At the ωB97M-V/SMD//B3LYP-D4 level, Si-F bond cleavage in Si(SiH₃)₃-F (cluster model of halogen-etched Si) by aqueous OH⁻ (6 further explicit waters, etchant at 1 mol/L, associative path) (remark: this method missed its lab check) shows a continuum solvation part of the Gibbs energy barrier at 25 °C of 29.1 kJ/mol, a zero-point part of the Gibbs energy barrier at 25 °C of -0.3 kJ/mol and a thermal enthalpy part of the Gibbs energy barrier at 25 °C of 3.5 kJ/mol.